DFT results

| crystal | space group | case | theory | remark | result |
|---|---|---|---|---|---|
| rhombohedral AgSn2Sb(11-20) slab | R-3m, No. 166 | 8.4 Å thin film | GGA-PBEsol | doubtful | density of states within about 0.2 eV of the Fermi energy 0.492 states/eV per atom |
| ZnSnPSb | Cc | - | HSE | - | heat of formation -0.2 eV per atom |